Simulation summary

According to HSE06 hybrid DFT, Cu3S2 (space group R32) has a calculated electronic band gap of 0.00 eV.
At the HSE12s level, LaAgZnAs2 (space group P3m1, trigonal) (fixed LaAgZnP2 cell) shows a calculated electronic band gap of 0.51 eV.
According to DFT-LDA, RbNaCdF6 (space group P312, trigonal) (sheared by +4.5% between the [11-20] and [0001] axes) has a calculated electronic band gap of 0.00 eV.
According to LAK, MgCu3B (space group Pm-3m, cubic) has a calculated electronic band gap of 0.00 eV.
At the HISS level, PdNiGe2Si2 (space group R-3m) (on the lattice of CoNiGe2Si2) shows a calculated electronic band gap of 0.00 eV.
At the r2SCANh level, ordered In0.4Al0.6As (space group I-4m2, tetragonal) (P = 1 GPa) shows a calculated electronic band gap of 2.01 eV.
At the DFT (PBEsol) level, MgCdHgTe3 (space group P-4m2, tetragonal) shows a calculated electronic band gap of 0.57 eV.
According to HSE06 hybrid DFT, V3Re (space group Fm-3m, cubic) has a calculated electronic band gap of 0.00 eV. When V3Re (A15, Pm-3n) is measured, the band gap is 0 eV (a metal, no gap).
At the mBEEF level, BeCd2O3 (space group Imm2) shows a calculated electronic band gap of 1.10 eV.
At the HSE06 hybrid DFT level, Cu2GeSe2Te (space group Imm2, orthorhombic) (remark: doubtful) shows a calculated electronic band gap of 0.50 eV.
According to r2SCAN+rVV10, Cu2CdTiS2Se2 (space group Fmm2, orthorhombic) (fixed Cu2ZnTiS2Se2 cell) has a calculated electronic band gap of 0.79 eV.
At the M06 level, YPdP (space group F-43m) shows a calculated electronic band gap of 1.64 eV.
According to HSE06 hybrid DFT, Ag4S3O3 (space group P1, triclinic) ((100) plane strained biaxially by +1%) has a calculated electronic band gap of 0.83 eV.
According to DD-r2SCANH, ordered K1.5Rb0.5GeAs2 (space group Cm, monoclinic) (uniaxial [100] strain of +2%) has a calculated electronic band gap of 1.98 eV.
At the r2SCAN meta-GGA level, BaTiNiAs2 (space group I-4m2, tetragonal) (remark: doubtful: the gap is so narrow that the bands may be crossed or inverted) shows a calculated electronic band gap of 0.09 eV.
At the HSE06 hybrid DFT level, CaZn7O8 (space group P3m1) shows a calculated electronic band gap of 2.82 eV.